* hexagonal TaN (tantalum nitride) (P-6m2, hexagonal), WC-type structure, in hydrostatic tension: RPBE mean stress σ_m in hydrostatic tension at 0.8% mean normal strain 7.32 GPa, mean stress σ_m in hydrostatic tension at 2% mean normal strain 16.8 GPa, mean stress σ_m in hydrostatic tension at 4% mean normal strain 29.3 GPa, mean stress σ_m in hydrostatic tension at 6% mean normal strain 38.4 GPa, mean stress σ_m in hydrostatic tension at 8% mean normal strain 44.7 GPa, mean stress σ_m in hydrostatic tension at 10% mean normal strain 48.8 GPa
* Br adsorbed on clean Cu(110), coverage 5.6 nm⁻², reaction 1/2 Br2(g) → Br(surface), surface unit cell of 0.72 nm²: RPBE//r²SCAN+rVV10 (remark: r2SCAN+rVV10 missed its lab check) coverage-averaged reaction energy, 0 → this coverage -1.62 eV, coverage-averaged reaction energy, 2.8 nm⁻² → this coverage -1.61 eV
* one K atom on free-standing monolayer 1T-HfSe2 with two Se vacancies, one in each face and as close as they can be, at the transition state for passing through: r²SCAN+rVV10 (remark: the spin state depends on the k-mesh) Hirshfeld moment on K 0.01 Bohr magnetons, total magnetization 1 Bohr magnetons
* gas-phase dissociative electron attachment e⁻ + Bi(OMe) → Bi⁻ + OCH3: PBE0-D3(BJ)//ωB97X-D3(BJ) (remark: not checked against measurements) thermochemical onset at 0 K 0.98 eV
* rock-salt titanium carbide (Fm-3m, cubic), vacancy-assisted diffusion of substitutional B on C sites, path: the lowest for long-range travel: r2SCAN (remark: a rival form or path lies close; not checked against measurements) lowest principal value of the migration dipole tensor, P_saddle − ⟨P_ground⟩ with the ground state averaged over its orientations (positive when it dilates the lattice) -7.1 eV, intermediate principal component of the activation elastic dipole, saddle point minus orientation-averaged ground state (positive if it expands the crystal) 3.3 eV, largest principal value of the saddle-point elastic dipole tensor relative to the orientationally averaged ground-state dipole tensor (positive for lattice expansion) 25.7 eV
* [Cu(NH2OH)2(H2O)4]²⁺ in aqueous solution, octahedral, doublet, ligand bound by 1 O on N and 1 amine N, protonated at O on N and amine N; ligand, in any protonation state: hydroxylamine: ωB97M-V/SMD//B3LYP-D4 with 12 explicit outer waters total IAO charge on the outer water molecules 0.45 e
* solution reaction H2O + Si(OH)3(CH2Si(OH)3) → Si(OH)3(CH3) + Si(OH)4 (solvent: water), in pure water, 1 M undissociated molecules, continuum solvation only: DLPNO-CCSD(T)/CBS//B3LYP-D4 plus ωB97M-V/SMD solvation (remark: checked against only a few measurements) ΔG_rxn at 25 °C -94.3 kJ/mol
* a-InGaZnO4 (low density, 5.24 g/cc), O atom (bonded to 1 In and 2 Ga; 3.85 Å from the defect) at an O vacancy holding one H (charge +1; as H on metal; the missing O was bonded to 2 Ga and 2 Zn; nearest metals Ga at 1.8 Å, Ga at 1.9 Å, Zn at 2.6 Å, Zn at 3.3 Å and Zn at 3.6 Å): LAK on r²SCAN geometries (remark: such values missed their lab check; a learned potential made the glass) ¹⁷O quadrupole coupling C_Q (eQV_zz/h) 4.76 MHz
* In-Ga-O in the amorphous phase (In:Ga at. ratio 1:5), O atom (bonded to 3 Ga; 2.58 Å from the defect) at an O vacancy holding one H (charge -1; as H on metal; the missing O was bonded to 3 Ga; nearest metals Ga at 1.8 Å, Ga at 1.9 Å, Ga at 2.2 Å, Ga at 3.3 Å and Ga at 3.9 Å): r2SCAN (remark: not checked against measurements; a learned potential made the glass; metals trap two of the electrons, and in HSE06 such forms are almost never as stable as charge +1; without the cell's charged background, about 0.2 eV higher per unit of positive charge; with the core hole its sign may differ) initial-state O 1s binding energy relative to the average for oxygen in the defect-free film 0.90 eV, initial-state oxygen 1s core-electron binding energy minus that of the same atom without the defect 0.14 eV
* CH3NH2 adsorbed on the (110) facet of Al3Ti with Al as the terminating layer: r²SCAN+rVV10//rev-vdW-DF2 (remark: the same calculation in rev-vdW-DF2 missed its lab check) binding energy to the surface (negative if bound) -1.14 eV, formation energy relative to CH4(g), NH3(g) and H2(g) 0.00 eV
* Cu2O(100) model of the Cu native oxide, with 5.6 bridging OH sites per nm², reaction C2H3O2* + H2 → AcOH + H* at a full inhibitor layer of acetic acid (bound by AcOH + OH* → C2H3O2* + H2O; 5.6 per nm²), supercell area 1.43 nm², p_gas = 10 Pa: transition-state theory on rev-vdW-DF2//r²SCAN+rVV10 (remark: r2SCAN+rVV10 missed its lab check on layers' densities and losses; a lower path may exist; the reference surface relaxed to a lower form) k_B T² d ln k/dT for the reaction from the adsorbed state at 250 °C 0.82 eV, log10 of the rate constant from the adsorbed state in s⁻¹ at 250 °C 2.4, log k_b (base 10, backward reaction, s⁻¹) at 250 °C 12.3, log10 of the fraction of impinging molecules that react at 250 °C -11.1
* amorphous Al2O3 with 7.2 OH per nm², band of the rock of CH3 bonded to Si (mixed with the antisymmetric Si-C stretch of CH3 bonded to Si; the lower in wavenumber of 2 such; 2 modes per cell) at the reacting site after the step O-H* + SiMe3(NMe2) → O-SiMe3* + HNMe2, 1.1 nm² cell: r²SCAN+rVV10 (remark: such values missed their lab check in r2SCAN+rVV10; one small patch, and a learned potential made the glass; the product may have lower forms) harmonic wavenumber of the lowest mode in the band 748 cm^-1, ω_harm (highest mode of the band) 760 cm^-1, harmonic frequency ω seen with the IR field perpendicular to the surface plane 759 cm^-1, harmonic vibrational wavenumber for polarisation in the surface plane 753 cm^-1
* pre-reactive complex of the abstraction InCl3 + SiCl3 → InCl2 + SiCl4 in the gas phase, S = 1/2: ωB97X-D3(BJ) ΔS with respect to the free reactants at 298 K and 1 bar -148.3 J/(mol K), indium–chlorine interatomic distance for the additional bond joining the reactants 2.66 Å, In-Cl Mayer bond order (extra bond between the reactants) 0.32, sum of Hirshfeld atomic charges Σq over the fragment from reactant 1 -0.16 e, sum of atomic spin populations over the first reactant 0.08
* Mo(110) with one in four surface atoms substituted by Zr: RPBE (remark: the added element's arrangement is assumed) E_vac − E_F 4.12 eV
* one K atom on free-standing monolayer 1H-NbS2 with two S vacancies, one in each face and as close as they can be: RPBE on rev-vdW-DF2 geometries (remark: the same calculation in r2SCAN+rVV10 missed its lab check) E_TS − E_free atom for penetration through the sheet 1.25 eV, energy difference between the penetration transition state and an adatom on the pristine sheet, positive if the transition state is higher 4.41 eV
* Si(111) with an on-top H monolayer (one per top Si) in which F replaces H at an areal density of 0.9 nm⁻², recoil ejection of SiF from the surface, T = 0 K, supercell area 1.15 nm², one trajectory following a 8.119 eV outward normal recoil of the whole SiF species, with its Si atom 1.63 Å deeper than the topmost atom and 3 Si–Si bonds to the surface: r²SCAN molecular dynamics outward normal displacement Δz of SiF at 119.8 fs 3.51 Å